{"compound": "loss of one H atom from adsorbed CH3CH2CH2C to the N/Ti-terminated TiN(100) surface, leaving CH3CH2CHC* and H*", "method": "harmonic transition-state theory on RPBE//rev-vdW-DF2", "log10 of the forward rate coefficient in s⁻¹ at 200 °C": 3.0, "log10 of the forward rate coefficient in s⁻¹ at 300 °C": 4.7, "log10 of the forward rate coefficient in s⁻¹ at 400 °C": 5.9, "log10(k_rev/s⁻¹) at 300 °C, per site at unit coverages": 7.6}
{"compound": "GaAs(100)-(2×2), ending in As dimers with one H each", "system": "etch step *AsH + HCl(g) → Cl (on 2 Ga) + *AsH-H (HCl splitting its H-Cl bond), 1.28 nm² cell", "method": "r2SCAN+rVV10", "As-H separation at the saddle point (bond formed in the reaction) [Å]": 1.72, "interatomic Cl-H distance in the activated complex (bond cleaved by the reaction) [Å]": 1.63, "minimum possible magnitude of the TS imaginary frequency [cm^-1]": 358}
{"compound": "reaction Ir(CH2CHCH2)3(g) + 3/2 H2(g) → Ir(s) + 3 CH3CHCH2(g)", "method": "RPBE//rev-vdW-DF2", "remark": "this method missed its lab check, putting depositions too far uphill", "ΔEel for the reaction [eV]": -2.64, "thermodynamic driving force as ΔG of reaction at 200 °C, each gas at 1 bar [eV]": -3.33, "thermodynamic driving force as ΔG of reaction at 300 °C, each gas at 1 bar [eV]": -3.52, "thermodynamic driving force as ΔG of reaction at 400 °C, each gas at 1 bar [eV]": -3.69}
{"compound": "YIrSi3", "space_group": "I4mm", "system": "r2SCAN structure", "method": "HSE06 + Boltzmann transport with a constant mean free path", "remark": "the same calculation in r2SCAN missed its lab check", "ordinary RH at 295 K (H ∥ a, low-field limit, negative if electron-like) [×10⁻¹⁰ m³/C]": 0.442, "normal Hall coefficient at 295 K in a weak magnetic field parallel to c (negative for n-type conduction) [×10⁻¹⁰ m³/C]": 1.95, "directional mean of the ordinary Hall coefficient for ωcτ ≪ 1 at 295 K (RH < 0 for electrons) [×10⁻¹⁰ m³/C]": 0.943}